* Co3NiSi8 (space group Cmmm), -0.5% biaxial strain parallel to (001): LDA volume per atom 12 Å³ per atom